Calculated properties

HSE06 ΔSCF on r2SCAN geometries gives an O atom (neighbours Ga at 1.84 Å (which has 4 O), Ga at 1.90 Å (4 O), Ga at 1.90 Å (5 O)) in amorphous ternary oxide containing gallium and zinc in a mole ratio of 2 to 1 (no defects, quench #7) (remark: not checked against measurements; a learned potential made the glass) a XPS chemical shift ΔEb of the O 1s level relative to its mean in the defect-free film of 0.38 eV.
r2SCAN ΔSCF predicts that the fluorine–silicon complex (F_O–Si_Y) in cubic Y2O3 (Ia-3) (charge 0, on the Y site with 6 O at 2.25 to 2.33 Å, atom: O with 1 Si at 1.71 Å and 3 Y at 2.42 to 2.52 Å, 1.7 Å from the defect) (remark: such values missed their lab check) has an O 1s core-electron binding energy shift (ΔCEBE) relative to the pristine lattice of 0.88 eV, an initial-state O 1s binding-energy shift with respect to the pristine crystal of 0.79 eV and a core-hole screening component of the oxygen 1s XPS chemical shift vs. the defect-free crystal of 0.09 eV.
HSE06 ΔSCF on r2SCAN geometries gives an O atom (neighbours In at 2.08 Å (which has 6 O), In at 2.09 Å (6 O), In at 2.14 Å (6 O)) in amorphous indium gallium zinc oxide with an atomic ratio of In:Ga:Zn = 2:3:1 (no defects, quench #7) (remark: not checked against measurements; a learned potential made the glass) a XPS chemical shift ΔEb of the O 1s level relative to its mean in the defect-free film of -0.60 eV.
HSE06 ΔSCF gives an O atom (bonded to 2 Si at 1.61 to 1.65 Å with an angle of 148°; 2.2 Å from the defect's centre; 1.1 Å into the amorphous SiO2 from the Si/SiO2 interface at the channel's upper face) at an O vacancy (charge 0; 0.1 Å into the amorphous SiO2 from the Si/SiO2 interface at the channel's upper face) in a stack of film of ZrO2 on SiO2-covered Si(001) (remark: atoms' shifts narrowly missed their lab check; one small model of the interface) an EB(O 1s, with defect) − EB(O 1s, same atom without defect) of -0.07 eV.
HSE06 ΔSCF on r2SCAN geometries gives the O atom (of those within 4 Å) whose 1s level changes most at an O vacancy holding two H (charge 0) in amorphous In-Ga-Zn oxide (In:Ga:Zn = 2:1:2) (remark: not checked against measurements; a learned potential made the glass; some sites include a lasting rearrangement of the glass) an O 1s BE shift vs. the defect-free film's O mean (average of 7 sites) of -0.07 eV, an O 1s chemical shift with respect to the average O 1s binding energy in the defect-free film, lowest of 7 sites of -0.79 eV, an O 1s core-level binding energy shift relative to the O average in the defect-free film (maximum over 7 sites) of 0.75 eV and an intersite spread in the chemical shift of the O 1s photoelectron binding energy (1σ, 7 sites) of 0.52 eV.
r2SCAN ΔSCF on r2SCAN+rVV10 geometries gives an O atom (in C4FeO4; bonded to C; one of 4 alike) of the adsorbed product of the step Fe(CO)5 → Fe(CO)4* + CO on (0001) surface of β-Si3N4 with NH2 and NH coverages of 6.0 and 6.0 nm⁻² (adsorbate coverage of 0.67 per nm²) (remark: not checked against measurements; the product may have lower forms; less sure, as electrons probably drifted into a level that the hole pulls down) an EB(O 1s) minus mean EB of the 5 O bonded to C in gaseous Fe(CO)5 of -3.00 eV and a ΔEFS(O 1s) relative to the mean over 5 O atoms bonded to C in gaseous Fe(CO)5 of -1.18 eV.
PBEsol ΔSCF on r2SCAN geometries predicts that the magnesium–gallium complex (Mg_Ga–Ga_i) in β-Ga2O3 (charge 0, on the Ga site with 6 O at 1.94 to 2.08 Å, atom: O with 3 Ga at 1.91 to 1.93 Å and 1 Mg at 2.23 Å, 2.2 Å from the defect) (remark: such values missed their lab check) has an O 1s core-level shift relative to the same site in the perfect crystal of -0.73 eV and an O 1s core-level shift with respect to the site-averaged pristine bulk value of -0.62 eV.
r2SCAN ΔSCF predicts that an O atom (neighbours Ga at 1.89 Å (which has 4 O), Ga at 1.93 Å (4 O), Ga at 1.94 Å (4 O); 2.34 Å from the defect) at an O vacancy (charge 0; the missing O was bonded to 2 In and 2 Ga; nearest metals In at 2.0 Å, Ga at 2.0 Å, Ga at 2.4 Å, In at 2.9 Å and In at 3.4 Å) in amorphous ternary oxide containing indium and gallium in a mole ratio of 1 to 1 (remark: not checked against measurements; a learned potential made the glass) has a XPS chemical shift ΔEb of the O 1s level relative to its mean in the defect-free film of 0.98 eV.
r2SCAN ΔSCF predicts that an O atom (bonded to 1 Al at 1.90 Å and 2 Hf at 2.00 to 2.12 Å; 2.7 Å from the defect's centre; 1.9 Å into the monoclinic HfO2(001) from the electrode's outer plane) at a Ti vacancy (in the electrode's outer plane) in a stack of monoclinic HfO2(001) sandwiched between Ti3AlC(001) electrodes (remark: atoms' shifts narrowly missed their lab check; one small model of the interface; atoms move off their sites; the stack's own moments are left out; the shift's zero is unsure by a few tenths of an eV) has an O 1s BE shift (zero at the mean line of defect-free monoclinic HfO2(001), 3–5.5 Å from the metal) of -0.44 eV.
HSE06 ΔSCF predicts that an O atom (bonded to 1 H at 0.96 Å, 1 Ga at 1.85 Å and 1 Zn at 2.10 Å; bonded to the added H; 1.9 Å into the amorphous InGa3Zn2O8 from the interface) at a Ga vacancy with added H (charge -2; 1.6 Å into the amorphous InGa3Zn2O8 from the interface) in a stack of amorphous Al2O3 film on amorphous InGa3Zn2O8 (remark: atoms' shifts narrowly missed their lab check; one small model of the interface; includes a wider rearrangement of the stack; atoms move off their sites) has a core-level shift (CLS) of O 1s from its mean binding energy inside the pristine (defect-free) amorphous InGa3Zn2O8 of 1.47 eV.
HSE06 ΔSCF on r2SCAN geometries gives an O atom (neighbours Ga at 1.83 Å (which has 4 O), Ga at 1.86 Å (4 O), In at 2.07 Å (5 O)) in amorphous ternary oxide containing indium and gallium in a mole ratio of 1 to 5 (no defects, quench #6) (remark: not checked against measurements; a learned potential made the glass) a XPS chemical shift ΔEb of the O 1s level relative to its mean in the defect-free film of -0.04 eV.
r2SCAN ΔSCF predicts that an O atom (neighbours In at 2.13 Å (which has 6 O), In at 2.17 Å (6 O), In at 2.21 Å (5 O), In at 2.31 Å (6 O); 2.37 Å from the defect) at an O vacancy holding one H (charge +1; as H on metal; the missing O was bonded to 4 In; nearest metals In at 2.0 Å, In at 2.4 Å, In at 2.5 Å, In at 2.6 Å and In at 3.4 Å) in amorphous In2O3 (remark: not checked against measurements; a learned potential made the glass; without the cell's charged background, about 0.2 eV higher per unit of positive charge) has a XPS chemical shift ΔEb of the O 1s level relative to its mean in the defect-free film of 0.08 eV.
PBEsol ΔSCF on r2SCAN+rVV10 geometries gives an O atom (in CHO2, which has no bond to the surface; bonded to C; accepting 2 H bonds from N; one of 2 alike) of reacted HCOOH (split into CHO2 (with no bond to the surface) and H (on N)) on GaN(0001) with three NH2 and one NH3 per four outermost Ga atoms, one on each (adsorbate coverage of 0.95 per nm²) (remark: not checked against measurements; the slab has an unscreened polarization field; other products may be lower) an O 1s binding energy minus that of O bonded to C in gaseous HCOOH of -4.03 eV.
r2SCAN ΔSCF predicts that an O atom (neighbours In at 2.07 Å (which has 5 O), In at 2.23 Å (6 O), In at 2.27 Å (6 O), In at 2.39 Å (5 O); 2.26 Å from the defect) at an O vacancy (charge +2; the missing O was bonded to 3 In and 1 Ga; nearest metals In at 2.2 Å, In at 2.3 Å, Ga at 2.4 Å, In at 2.5 Å and In at 3.3 Å) in amorphous indium gallium zinc oxide with an atomic ratio of In:Ga:Zn = 2:1:1 (remark: not checked against measurements; a learned potential made the glass; without the cell's charged background, about 0.2 eV higher per unit of positive charge) has a XPS chemical shift ΔEb of the O 1s level relative to its mean in the defect-free film of 0.14 eV.
HSE06 ΔSCF on r2SCAN+rVV10 geometries gives an O atom (bonded to Mo) of intact adsorbed MoOCl4 on hydroxylated anatase TiO2(001) at a terminal OH coverage of 4.7 nm⁻² (adsorbate coverage of 0.78 per nm²) (remark: not checked against measurements; the real surface's full reconstruction is left out; less sure, as electrons probably drifted into a level that the hole pulls down) an O 1s binding energy minus that of O bonded to Mo in gaseous MoOCl4 of -1.53 eV.
HSE06 ΔSCF gives an O atom (bonded to 3 Al at 1.88 to 1.95 Å and 1 Zn at 2.22 Å; 5.1 Å from the defect's centre; 0.6 Å into the amorphous Al2O3 from the interface) at an O vacancy (charge 0; 1.0 Å into the amorphous InGaZn4O7 from the interface) in a stack of amorphous Al2O3 film on amorphous InGaZn4O7 (remark: atoms' shifts narrowly missed their lab check; one small model of the interface; includes a wider rearrangement of the stack; atoms move off their sites) an EB(O 1s, with defect) − EB(O 1s, same atom without defect) of 1.36 eV.